At the LAK on r²SCAN geometries level, MgZnO2 (Pmc2₁) with 6.25% Ge substitution for Zn (1.3×10²¹ cm⁻³) (chemically ordered alloy, supercell of neutral dopants, lattice constants from undoped r2SCAN, m dopant site, SOC not included) (remark: not checked against measurements; another form is close in energy, and other methods may prefer it) shows a calculated mean energy of the lowest impurity band in the gap (above the valence band edge) of 0.20 eV, a calculated bottom of the lowest impurity band in the gap (above the valence band edge) of 0.10 eV, a calculated top of the lowest impurity band in the gap (above the valence band edge) of 0.25 eV, a filling of the lowest impurity band in the gap of 100 %, a share on Ge of the lowest impurity band in the gap of 7 % and a share on Ge's neighbors of the lowest impurity band in the gap of 20 %.
At the HSE06 on r²SCAN geometries level, 3.0×10²¹ cm⁻³ Tl-doped SiC (polytype 4H, P63mc, C-site dopant fraction 6.25%) (dopants: neutral and periodic, site: hexagonal, neighbors: 4 Si, lattice: undoped r2SCAN, site symmetry: 3m, SOC: off) (remark: not checked against measurements; the structure may be peculiar to so small a cell; another form is close in energy, and other methods may prefer it) shows a calculated mean energy of the lowest impurity band in the gap (above the valence band edge) of 0.44 eV, a calculated bottom of the lowest impurity band in the gap (above the valence band edge) of -0.02 eV, a calculated top of the lowest impurity band in the gap (above the valence band edge) of 0.63 eV, a filling of the lowest impurity band in the gap of 100 %, a share on Tl of the lowest impurity band in the gap of 15 % and a share on Tl's neighbors of the lowest impurity band in the gap of 31 %.